Computed values

* hexagonal tungsten carbide (WC) (P-6m2), diffusion of interstitial F, kick-out path with F replacing lattice C, slowest axis, lying in the (001) plane: RPBE + harmonic transition-state theory on rescaled r2SCAN geometries and vibrations (remark: not checked against measurements; a lower path may have been missed; most of the impurity would be trapped at vacancies, so a measured diffusivity would be lower) log10 of the diffusion coefficient in m²/s at 100 °C -49.5, log10 of the diffusion coefficient in m²/s at 400 °C -30.0, log10 of the diffusion coefficient in m²/s at 800 °C -20.9, Arrhenius activation energy Ea of diffusion at 400 °C 3.24 eV, log10 of the diffusion pre-exponential factor D0 (m²/s) at 400 °C -5.7
* fluorinated α-Al2O3(0001), with 10.2 F per nm², reaction Al(SCH3)* + 2 F* → Al vacancy + AlF2(SCH3)(g) at a top Al atom (originally bonded to 3 F and 3 O), in a rebuilt form of the surface, 1.37 nm² cell: rev-vdW-DF2//r2SCAN+rVV10 (remark: not checked against measurements; the surface has many rebuilt forms, and lower ones may exist) E_des(etch product) 4.80 eV
* bond-breaking step that turns adsorbed Hf(NH3)Br2 into adsorbed Hf(NH3)Br plus bromine adatom on Hf/N-terminated HfN(100): r2SCAN+rVV10//rev-vdW-DF2 (remark: this method puts whole depositions too far uphill) ΔE_rxn (species adsorbed separately) 0.55 eV
* a shorted capacitor of polar (Pca21) Hf0.5Zr0.5O2 (111) between Ir(111) electrodes, 6 cation planes thick, ordered alloy, fcc Ir strained to fit the film, abrupt single-domain model, polarization counted from cubic fluorite, polarized from bottom to top, with one O vacancy just above cation plane 5 from the bottom (by its place in the cubic fluorite), on a site that is fourfold in the bulk, one per 45 Å², neutral cell: LDA on r2SCAN+rVV10 geometries (remark: not checked against measurements) uncorrected vacancy formation energy referenced to O2 at 0 K 5.86 eV
* Si(001) surface with a 2×1 surface unit cell and Br termination, neutral Pb atom on Si's site, surface supercell of 2.36 nm²: HSE06-D3(BJ)//r2SCAN+rVV10 (remark: r2SCAN+rVV10 missed its lab check) segregation energy to the 6th atomic layer from the 9th (negative = energetically favored) -0.01 eV
* bare TiN(100), C atom (in C5H5; bonded to H and 2 C, and to Ti of the surface; one of 2 alike) of reacted NiCp2 (split into C5H5Ni (on N) and C5H5 (on Ti)), coverage 0.86 per nm²: PBEsol ΔSCF on r2SCAN+rVV10 geometries (remark: its lab check passed, but had no case like this; other products may be lower) C 1s core-level binding energy (CLBE, Fermi-level reference, aligned to one measured peak) 284.09 eV
* Ti–N bond scission by NH3(aq) in the Ti(OH)3-NHTi(OH)3 cluster model of an oxidized Ti nitride surface, 3 additional explicit waters, etchant concentration 1 mol/L, via initial coordination of the entering group to the metal: LC-ωPBE-D3(BJ)/SMD//B3LYP-D4 (remark: this method missed its lab check; the change with temperature is unreliable; the metal has fewer neighbors than in many solids, so may react far more easily than its film; the metal may hold too few waters; ωB97M-V's barriers on metals are below measured ones; forms with a further bridge, which can be much lower, were left out) log10 of the per-bond transition state theory rate in s⁻¹ at 80 °C in 1 M etchant 7.6
* 4H-SiC(11-20) dosed from the pristine state to 11.2 adsorbed HCl per nm², cell area 1.07 nm²: r2SCAN+rVV10 (remark: a rebuilt layer, which a real surface needn't reach) mean QTAIM (Bader) atomic charge of added H bonded to 1 C 0.06 e, mean bonded H-C interatomic distance, added H attached to 1 C 1.090 Å
* HZO (HfZrO4) (Pc), (La_Hf–Ti_Hf) defect complex, polar orthorhombic phase, Hf and Zr in alternate (001) planes, charge 0, spin 1/2, about C1 symmetry, nucleus: Ti with 7 O at 1.86 to 2.40 Å, part of the defect, 2.16 Å from the atom with the most spin: HSE06 (remark: not checked against measurements; a lower, rearranged state exists) CQ(⁴⁷Ti) 38.9 MHz, asymmetry parameter η 0.89
* magnesia (MgO), Rh_Mg defect, charge -1, spin 1, about Oh symmetry: HSE06 sum of Mg atomic spin populations 0.00 electrons, sum of O atomic spin populations 0.36 electrons, sum of Rh atomic spin populations 1.64 electrons
* oxygen vacancy in amorphous indium–yttrium oxide (In:Y atomic ratio 5:1), averaged across sites: DD-PBE0 + transition-state theory with r2SCAN prefactors (remark: a learned potential made the glass; not checked against measurements; only 6 of 12 sites gave a value; in r2SCAN it would probably ionise first at most sites; a larger cell would probably lower r2SCAN's barrier at most sites) log₁₀ Γv (Γv in s⁻¹), minimum-barrier vacancy hop, charge 0, T = 100 °C -4.0, log₁₀ Γv (Γv in s⁻¹), minimum-barrier vacancy hop, charge 0, T = 250 °C 0.9, log₁₀ Γv (Γv in s⁻¹), minimum-barrier vacancy hop, charge 0, T = 400 °C 3.7
* gaseous OsOF, name: fluorooxoosmium: binary-encounter-Bethe (BEB) theory on G0W0 levels//ωB97X-D3(BJ) (remark: not checked against measurements) total cross section for ionization by electron impact at 10 eV 0.0913 Å², total cross section for ionization by electron impact at 12 eV 0.654 Å², total cross section for ionization by electron impact at 15 eV 1.50 Å², total cross section for ionization by electron impact at 20 eV 3.24 Å², total cross section for ionization by electron impact at 30 eV 5.69 Å², total cross section for ionization by electron impact at 50 eV 7.79 Å²
* Mo(110) (clean surface), C atom (bonded to 3 H and C; one of 2 alike) of intact adsorbed SiH3(NEt2), adsorption density 0.89 nm⁻²: PBEsol ΔSCF on r2SCAN+rVV10 geometries (remark: its lab check passed, but had no case like this; at best metastable, as a reacted form is lower; the hole is probably overscreened in this small cell; a charge-transfer final state, so the main line may lie higher) C 1s core-level binding energy (CLBE, Fermi-level reference, aligned to one measured peak) 285.23 eV
* monoclinic hafnium dioxide (P21/c), (S_O–Y_Hf) defect complex, charge 0, spin 1/2, on the O site with 3 Hf at a mean 2.08 Å, about C1 symmetry, nucleus: S with 2 O at 2.35 to 2.56 Å, 3 Hf at 2.44 to 2.76 Å and 1 Y at 2.90 Å, part of the defect and with the most spin: DD-PBE0 on HSE06 geometries (remark: this charge is never the stable one) CQ(³³S) -31.2 MHz, spin-up minus spin-down electron count in the atom's Voronoi cell 0.556 electrons
* Ge-Si bond oxidation by H2O2 + NH3 in water (SiGe, cluster model Ge(SiH3)3-SiH3), +3 explicit H2O, [preassociated etchant] = 1 M, stepwise oxidation: PBE0-D3(BJ)/SMD//B3LYP-D4 (remark: this method missed its lab check; the change with temperature is unreliable; ωB97M-V's barriers for Ge and SiGe are far above those from measured etch rates) decadic logarithm of the Eyring–Polanyi rate per bond in s⁻¹ at 80 °C with the pre-formed etchant complex at 1 mol dm⁻³ 1.5
* aqueous conversion of [Ce(H3SiO4)(OH)(H2O)6]²⁺ (square antiprismatic, singlet, ligand bound by 1 O, protonated at O ×3) to [Ce(H3SiO4)(OH)(H2O)4]²⁺ (octahedral, singlet, ligand bound by 1 O, protonated at O ×3), balanced by liquid water; ligand, in any protonation state: silicate: ωB97M-V/SMD//B3LYP-D4 with no outer waters (remark: not checked against measurements) change in standard Gibbs free energy at 25 °C 11.1 kJ mol⁻¹
* molecular O2 at an interstitial site in a-Ga-Zn-O (Ga:Zn atomic ratio 1:1): r2SCAN (remark: a learned potential made the glass; not checked against measurements, and a related check on crystals missed) std. dev. over void-side sites of the effective correlation energy U 0.47 eV
* wurtzite GaN (P63mc), Pd on Ga's site, charge +1, spin 1, about C3v symmetry, nucleus: N with 3 Ga at 1.94 to 1.98 Å and 1 Pd at 2.06 Å, 2.06 Å from the atom with the most spin, mean of 3 alike: HSE06 ¹⁴N HFC principal value Aii (lowest in magnitude) 5.37 MHz, ¹⁴N principal hyperfine coupling constant (middle by magnitude) 8.62 MHz, ¹⁴N HFC tensor principal value of greatest magnitude 28.5 MHz, core-polarization correction to the ¹⁴N Fermi-contact hyperfine coupling -8.60 MHz
* unmodified silver (111), ordered monolayer of the phosphonic acid C7H9O3P (R-PO(OH)2 → RPO3H* + ½ H2, R = benzyl), 2-molecule cell, 4.63 molecules/nm²: optB88-vdW on rev-vdW-DF2 geometries (remark: this kind of calculation missed its lab check; such changes were mostly too negative; noisy by about 0.05 eV) ΔΦ -0.03 eV
* TS of the oxidative addition RhH(CO)3(g) + Cl2(g) → RhHCl2(CO)3(g), reaction path with spin multiplicity 1: ωB97X-D3(BJ) (remark: spin-contaminated) length of the Cl-Cl bond being cleaved 2.18 Å, Mayer BO (Cl-Cl, breaking) 0.78, distance between the Rh and Cl atoms of the bond being made 2.76 Å, Mayer bond order of the forming Rh-Cl bond 0.32
* the aqueous oxidation of the Si-H bond of SiH2(SiH3)-H (a cluster model of silicon) by H2SO5, 3 further explicit waters, etchant at 1 mol/L, its parts already together, one-step oxidation: ωB97M-V/SMD//B3LYP-D4 (remark: this method missed its lab check; probably too high, as this functional overestimates saddles with a long O-O bond) electronic energy of the transition state relative to the separated reactants (Si-O forms, H-O forms, Si-H breaks, O-O breaks and H transfer) 110.3 kJ/mol
* rhombohedral barium titanium oxide, Mo_Ba defect: r2SCAN (remark: the spin is unsure; this charge state isn't settled) m_loc(Mo), q = +3, PAW-sphere projection 0.86 Bohr magnetons, m_loc(Mo), q = +2, PAW-sphere projection 1.68 Bohr magnetons, m_loc(Mo), q = +1, PAW-sphere projection 2.51 Bohr magnetons
* Si0.5Ge0.5(100)-(2×1) slab whose dimer atoms each carry one H, Mg atom (in C5H5Mg; bonded to 5 C, and to Si of the surface) of the adsorbed product of the step Si-H* + MgCp2 → Si-Mg(C5H5)* + CpH, adsorption density 0.82 nm⁻²: r2SCAN on r2SCAN+rVV10 geometries (remark: one random arrangement of the alloy; the product may have lower forms) ground-state q_Bader(Mg) 1.52 e, final-state partial charge on Mg from Bader analysis, including the charge of the core hole 1.40 e, adsorbate's uptake of Bader electrons in response to core ionisation (overstates the charge transfer) 0.79
* zircon-type ZrSiO4, (P_Si–V_Zr) defect complex, charge -3, atom: P with 4 O at 1.50 to 1.58 Å, part of the defect: r2SCAN P Bader charge q (ground state) 3.76 e
* tetragonal Al3 Ru2 (I4/mmm): r2SCAN bulk modulus K 194 GPa
* substitutional Zn at the Si site 1.6 Å below the Ni/Si-terminated NiSi(010) surface, lattice parameters b < a < c: rev-vdW-DF2 (remark: this method missed its lab check on pure metals) Zn_Si defect formation energy with chemical potentials from solid Zn and solid Si 0.86 eV, segregation energy relative to the equivalent site 5.0 Å below the surface (negative if this site is favored) 0.16 eV
* a shorted capacitor of tetragonal (P4mm) PbTiO3 (001) on SrO-ended SrRuO3(001) and under Al(001), 17 cation planes thick, ending in TiO2, cubic perovskite SrRuO3 and fcc Al strained to fit the film, abrupt single-domain model, polarized away from the top interface: spin-polarized r2SCAN+rVV10 on geometries relaxed without spin (remark: the same calculation in HSE06 missed its lab check; an electrode reconstructed; carriers spilled into the film in r2SCAN+rVV10, so barriers and fields reflect a pinned band edge, not the interface) Φn (P pointing away from the interface) -0.12 eV, n-type Schottky barrier with polarisation pointing towards the interface -0.15 eV, Φp (P pointing away from the interface) 2.12 eV, p-type Schottky barrier with polarisation pointing towards the interface 2.15 eV
* amorphous HfOF2, reaction Hf* + 4 F* + 4 HNMe2(g) → Hf vacancy + Hf(NMe2)4(g) + 4 HF(g) at a top Hf atom (originally bonded to 6 F), cell area 1.39 nm²: HSE06-D3(BJ)//r2SCAN+rVV10 (remark: r2SCAN+rVV10 missed its lab check on which materials etch; one site of one small amorphous model) ΔE_overall per atom removed 7.05 eV
* initially bare rutile SnO2(110) surface at HF coverage of 0.8 nm⁻², cell area 1.29 nm²: r2SCAN+rVV10 (remark: from a provisional projection; sensitive to the slab's thickness) mean ICOHP per F-Sn bond, added F with 1 Sn neighbors -5.35 eV, ICOBI bond index of the F–Sn bonds, averaged over added F with Sn coordination number 1 0.51
* hydroxylated (0001) surface of hexagonal La2O3 with 10.0 OH groups per nm², surface O atom (bonded to H and 2 La, and to Ta of the adsorbate; donating an H bond to O; 0.1 Å below the adsorbate-free surface's top heavy atom) beside the adsorbed product of the step O-H* + O-Ta(NMe2)4* → (O)2Ta(NMe2)3* + HNMe2 (earlier: Ta(NMe2)5 binds at O-H and loses NMe2 as HNMe2), adsorption density 0.83 nm⁻²: r2SCAN ΔSCF on r2SCAN+rVV10 geometries (remark: its lab check passed, but had no case like this; one of several forms of this termination; the surface is metastable, as it has a lower form; the substrate's O line converged slowly; the product may have lower forms; a little less sure, as it converged slowly) ΔBE(O 1s) vs. the substrate peak 2.61 eV, O 1s core-level shift from the substrate line (final-state part only) 1.16 eV
* reaction Co(acac)3* → Co(acac)2* + acac* on Si-terminated CoSi2(111) precovered with 4.0 Si per nm², 1.49 nm² cell, acac: acetylacetonate: RPBE//rev-vdW-DF2 (remark: DFT didn't follow the whole path) transition-state level on the energy profile, with the gas-phase reactant as zero 0.66 eV
* amorphous phase of In-Ga-Zn-O with 5:1:6 cation stoichiometry, In atom (bonded to 6 O at 2.12 to 2.30 Å), quenched structure 5, no defects: r2SCAN with semicore states (remark: such values missed their lab check, which had only other elements; a learned potential made the glass) C_Q (e²qQ/h) of ¹¹⁵In 135 MHz